Calculated properties

Formula	Space group	Method	Calculated largest gap near EF [eV]	Calculated energy separation between the highest filled and lowest empty states [eV]
KLa2TaO6	No. 12	r²SCAN	4.282	4.282